HSE06 predicts that tetragonal BiTi₃ (I4/mcm) has a calculated bandgap of 0.00 eV. Measurements on BiTi3 (phase not stated) find a band gap of 0 eV (a metal, no gap).

B1WC gives tetragonal GeSc₂Te₄ (I4̄m2) a calculated bandgap of 0.95 eV.

WC gives rhombohedral SnAu₂Mg₄ (R3̄m) a calculated bandgap of 0.00 eV.

HSE06 predicts that a (110)-oriented tetragonal RhMnHf₂ surface (P4/mmm) (6.7 Å slab) has a calculated bandgap of 0.00 eV.

HSE06 predicts that a (010)-oriented orthorhombic Mo₃W₂Nb surface (Cmmm) (14.2 Å slab) has a calculated bandgap of 0.00 eV.

HSE06 predicts that rhombohedral Ga₈InZn₆ (R3̄) has a calculated bandgap of 0.00 eV.

HSE06 predicts that Ge2Si (Cmc21) has a calculated bandgap of 0.82 eV.

HISS predicts that orthorhombic IrFe₅ (Cmmm) has a calculated bandgap of 0.00 eV.

N12 predicts that Nb6NiCu (I4/mmm) has a calculated bandgap of 0.00 eV.

HSE06+D3(BJ) predicts that a 2D form of rhombohedral VHf₃Te₈ (R3̄m) (N = 2 layers) has a calculated bandgap of 0.00 eV.

PBEsol predicts that the (11-20) surface of Ba2Au2SnAs (P-6m2) (6.9 Å film) has a calculated bandgap of 0.00 eV.

optPBE-vdW gives monoclinic RuCoP₂ (P2₁/m) a calculated bandgap of 0.00 eV.

r2SCAN gives Ag3Cu2 (P4mm) a calculated bandgap of 0.00 eV.

HISS predicts that a (101̄0)-oriented rhombohedral magnesium carbodiimide surface (R3̄m) (7.5 Å slab) has a calculated bandgap of 1.29 eV.

PBEsol predicts that orthorhombic Y₂GeAs (Cmcm) has a calculated bandgap of 0.00 eV.

HSEsol gives a (101̄0)-oriented trigonal Cr₄Mo₃V₂ surface (P3̄m1) (10.9 Å slab) a calculated bandgap of 0.00 eV.

HISS predicts that a (100)-oriented tetragonal InAu₂Ni surface (I4/mmm) (6.1 Å slab) has a calculated bandgap of 0.00 eV.

B3LYP predicts that Al3In3PAs5 (P1) has a calculated bandgap of 1.99 eV.

HSE06 predicts that a (101̄1)-oriented rhombohedral Zn₃Ca₂Sr₂ surface (R3̄m) (8.9 Å slab) has a calculated bandgap of 0.00 eV.

HSEsol predicts that orthorhombic MoCrAs₂ (Pmc2₁) has a calculated bandgap of 0.00 eV.

HSE06 predicts that a (110)-oriented film of Nb₂Hf₃C₃N₂ (~9 Å thick, indexed on the ordered crystal's axes, outermost C replaced by B) has a calculated bandgap of 0.00 eV.

CAM-B3LYP predicts that monoclinic V₂CaSr₂O₈ (Cm) has a calculated bandgap of 8.49 eV.

HSE06 gives a (100)-oriented tetragonal AlCu₂Ni surface (I4̄m2) (3.6 Å slab) a calculated bandgap of 0.00 eV.

rMS-RPBEl predicts that the (11-20) surface of CaNiSi2 (P63/mmc) (7.7 Å film) has a calculated bandgap of 0.00 eV.